Simulation summary

Q: What does r²SCAN+SOC give for orthorhombic Si2TiZr (100) [No. 31] (3.7 Å film)?
A: The density of states within about 0.2 eV of the Fermi level is 0.593 states/eV per atom.

Task: estimate the rSCAN result for the (001) surface of LiZn [Fd-3m] (4.5 Å film).
Answer: density of states within about 0.2 eV of the Fermi level 0.383 states/eV per atom

Task: estimate the PBE result for orthorhombic SbSn (100) [No. 53] (12.0 Å film) (remark: doubtful).
Answer: density of states within about 0.2 eV of the Fermi level 0.428 states/eV per atom

Q: What does PBEsol give for CuAl3 [C2/m]?
A: The density of states within about 0.2 eV of the Fermi level is 0.348 states/eV per atom.

Task: estimate the PBEsol result for tetragonal FeLaSi (100) [No. 129] (6.1 Å film).
Answer: density of states within about 0.2 eV of the Fermi level 1.028 states/eV per atom, spin polarisation near the Fermi level -35.36 % and largest spin moment on one atom 1.323 μB

Task: estimate the LDA result for ZnSiSb2 [P3m1].
Answer: density of states within about 0.2 eV of the Fermi level 0.284 states/eV per atom

Q: What does PW91 give for a (100) slab of Na3Sn (about 10 Å thick, with Cd for the outermost Na) (remark: doubtful)?
A: The density of states within about 0.2 eV of the Fermi level is 0.343 states/eV per atom.

Task: estimate the PBE result for orthorhombic MoW [No. 65].
Answer: density of states within about 0.2 eV of the Fermi level 0.539 states/eV per atom and mean Fermi velocity 7.543 10⁵ m/s

Task: estimate the r2SCAN result for tetragonal NbW4 (110) [No. 139] (9.0 Å film).
Answer: density of states within about 0.2 eV of the Fermi level 0.660 states/eV per atom

Q: What does PBEsol give for bcc Mo (110) (6.7 Å film)?
A: The density of states within about 0.2 eV of the Fermi level is 1.030 states/eV per atom.

Task: estimate the PBEsol result for CsCl-type MnNi (110) (6.2 Å film).
Answer: density of states within about 0.2 eV of the Fermi level 0.721 states/eV per atom, spin polarisation near the Fermi level -22.54 % and largest spin moment on one atom 3.648 μB

Q: What does LDA give for cubic GaLi2Pd (110) [No. 216] (8.5 Å film)?
A: The density of states within about 0.2 eV of the Fermi level is 0.408 states/eV per atom.

Q: What does PBE give for the (11-20) surface of gamma-MoC [P-6m2] (5.8 Å film)?
A: The density of states within about 0.2 eV of the Fermi level is 0.565 states/eV per atom.

Task: estimate the PBEsol result for the (10-10) surface of HfZrC2 [R-3m] (4.7 Å film).
Answer: density of states within about 0.2 eV of the Fermi level 0.865 states/eV per atom

Task: estimate the r2SCAN result for a 2D slab of monoclinic HfSe2Te2Zr [No. 10] (1 layer) (remark: doubtful).
Answer: density of states within about 0.2 eV of the Fermi level 0.145 states/eV per atom

Task: estimate the r2SCAN result for B2 RuTi (110) (8.6 Å film).
Answer: density of states within about 0.2 eV of the Fermi level 0.631 states/eV per atom

Task: estimate the LDA result for orthorhombic CrGeTe2 (001) [No. 58] (6.1 Å film).
Answer: density of states within about 0.2 eV of the Fermi level 0.511 states/eV per atom, spin polarisation near the Fermi level 51.19 % and largest spin moment on one atom 3.918 μB

Q: What does PBE+D3(BJ) give for the (0001) surface of 4H-Ag [P63/mmc] (16.4 Å film)?
A: The density of states within about 0.2 eV of the Fermi level is 0.291 states/eV per atom.

Q: What does r2SCAN give for rock-salt SSc (110) (3.6 Å film)?
A: The density of states within about 0.2 eV of the Fermi level is 0.918 states/eV per atom.

Task: estimate the LDA result for the (11-20) surface of Sn2Si3C4Ge [R3m] (6.8 Å film).
Answer: density of states within about 0.2 eV of the Fermi level 0.180 states/eV per atom

Task: estimate the LDA (VWN) result for Ti2Ag [I4/mmm].
Answer: density of states within about 0.2 eV of the Fermi level 0.740 states/eV per atom and mean Fermi velocity 3.296 10⁵ m/s

Task: estimate the PBEsol result for a (0001) slab of Ni (about 10 Å thick, with Au for the outermost Ni).
Answer: density of states within about 0.2 eV of the Fermi level 1.316 states/eV per atom, spin polarisation near the Fermi level -74.87 % and largest spin moment on one atom 0.666 μB

Task: estimate the PBEsol result for hcp Cu (0001) [No. 194] (10.3 Å film).
Answer: density of states within about 0.2 eV of the Fermi level 0.357 states/eV per atom

Task: estimate the PBE result for orthorhombic GaSbSrZr (010) [No. 38] (6.3 Å film).
Answer: density of states within about 0.2 eV of the Fermi level 1.183 states/eV per atom

Task: estimate the PBE result for trigonal CdNiSnZn [No. 156].
Answer: density of states within about 0.2 eV of the Fermi level 0.519 states/eV per atom and mean Fermi velocity 7.603 10⁵ m/s

Task: estimate the PBEsol result for Ta2RuCo [P4/mmm] (remark: not the ground state).
Answer: density of states within about 0.2 eV of the Fermi level 1.098 states/eV per atom, spin polarisation near the Fermi level -10.76 %, shear modulus (Hill average) 52.28 GPa, Young's modulus (Hill average) 145.6 GPa, elastic constant C11 309.8 GPa and elastic constant C12 186.6 GPa

Q: What does PBEsol give for the (001) surface of FeB-type TiSi [Pnma] (9.9 Å film)?
A: The density of states within about 0.2 eV of the Fermi level is 0.841 states/eV per atom.

Task: estimate the PBEsol result for monoclinic CoGePtSi [No. 4].
Answer: density of states within about 0.2 eV of the Fermi level 0.378 states/eV per atom

Task: estimate the rev-vdW-DF2 result for orthorhombic B2ScTa (110) [No. 31] (8.4 Å film).
Answer: density of states within about 0.2 eV of the Fermi level 0.524 states/eV per atom

Q: What does PBEsol give for monoclinic Si4TaTi (100) [No. 12] (13.6 Å film)?
A: The density of states within about 0.2 eV of the Fermi level is 0.575 states/eV per atom.

Q: What does r2SCAN give for tetragonal Ag2AlCu2 [No. 107]?
A: The density of states within about 0.2 eV of the Fermi level is 0.243 states/eV per atom.

Q: What does r2SCAN give for the (100) surface of WMoGe2Si2 [Cmmm] (7.0 Å film)?
A: The density of states within about 0.2 eV of the Fermi level is 0.606 states/eV per atom.